LDA predicts that PuSn3 (Pm-3m) (remark: not the ground state) has a density of states within about 0.2 eV of the Fermi level of 1.844 states/eV per atom, a mean Fermi velocity of 1.806 10⁵ m/s, a spin polarisation near the Fermi level of 71.64 % and a largest spin moment on one atom of 5.007 μB.

LDA gives the yttrium tin germanide YSnGe (P6₃/mmc) (remark: doubtful) a density of states within about 0.2 eV of the Fermi level of 0.509 states/eV per atom.